[B3LYP-D4/C-PCM] intermediate in the aqueous cleavage of the Si-Si bond of SiF3-SiH2BH3⁻ (a cluster model of boron-doped silicon) by F⁻, 3 further explicit waters, etchant at 1 mol/L, associative path; at this point: adduct (remark: continuum solvation is poor at so high a charge): Si-Si distance (bond to the leaving group) = 2.347 Å
[B3LYP-D4/C-PCM] first intermediate in the aqueous cleavage of the Si-Si bond of Si(NH2)3-SiH3 (a cluster model of silicon-rich nitride) by water, 3 further explicit waters, in pure water, associative path; at this point: adduct: Si-Si distance (bond to the leaving group) = 2.359 Å, Si-O distance (new bond) = 1.762 Å, angle between the new bond and the bond to the leaving group = 95 degrees
[ωB97X-D3(BJ)] bimolecular oxidative-addition reaction between Pt(CH3)2(CO)2(g) and Si2H6(g) producing Pt(SiH3)2(CH3)2(CO)2(g): Si-Si distance (broken bond, in the product) = 2.98 Å, Si-Si Mayer bond order (broken bond, in the product) = 0.21, Pt-Si distance (new bond in the product) = 2.36 Å, Pt-Si Mayer bond order (new bond in the product) = 0.74, Hirshfeld charge on the Pt in the product = 0.30 e
[B3LYP-D4/C-PCM] second intermediate in the aqueous cleavage of the Si-Si bond of SiH2-Si on an edge of a ten-atom cage cut from silicon and capped with H, as on a (100) face (a cluster model of silicon) by HF2⁻ with NH4⁺, 3 further explicit waters, etchant at 1 mol/L, its parts already together, associative path; at this point: with the bond broken and a new group on the center: Si-Si distance (bond to the leaving group) = 6.359 Å, Si-F distance (new bond) = 1.653 Å, angle between the new bond and the bond to the leaving group = 107 degrees
[B3LYP-D4/C-PCM] intermediate in the aqueous cleavage of the Si-Si bond of Si(SiH3)2F-SiH3 (a cluster model of silicon) by OH⁻ with N(CH3)4⁺, 3 further explicit waters, etchant at 1 mol/L, its parts already together, associative path; at this point: adduct: Si-Si distance (bond to the leaving group) = 2.349 Å, Si-O distance (new bond) = 1.837 Å, angle between the new bond and the bond to the leaving group = 93 degrees
[B3LYP-D4/C-PCM] second transition state in the aqueous oxidation of the Si-Si bond of SiH(SiH3)F-SiH3 (a cluster model of silicon) by H2O2 with HCl, 3 further explicit waters, etchant at 1 mol/L, its parts already together, multistep oxidation; at this point: 2 Si-O bonds form, Si-Si breaks, O-O breaks and H transfer: Si-Si distance (bond to the leaving group) = 2.428 Å, magnitude of the imaginary frequency = 475 cm-1, Si-O distance (forming bond) = 2.929 Å, angle between the forming bond and the bond to the leaving group = 104 degrees
[B3LYP-D4/C-PCM] third transition state in the aqueous oxidation of the Si-Si bond of Si(OH)F-Si on an edge of a ten-atom cage cut from silicon and capped with H, as on a (100) face (a cluster model of silicon) by peracetic acid with HF, 3 further explicit waters, etchant at 1 mol/L, its parts already together, multistep oxidation; at this point: Si-O forms, Si-Si breaks, O-O breaks and 4 H transfers: Si-Si distance (bond to the leaving group) = 2.453 Å, magnitude of the imaginary frequency = 449 cm-1
[B3LYP-D4/C-PCM] the second transition state in the aqueous cleavage of the Si-Si bond of SiH2(OH)-SiH3 (a cluster model of silicon) by HF2⁻ with NH4⁺, 3 further explicit waters, etchant at 1 mol/L, its parts already together, associative path; at this point: Si-F forms: Si-Si distance (bond to the leaving group) = 2.393 Å, magnitude of the imaginary frequency = 157 cm-1, Si-F distance (forming bond) = 2.165 Å, angle between the forming bond and the bond to the leaving group = 171 degrees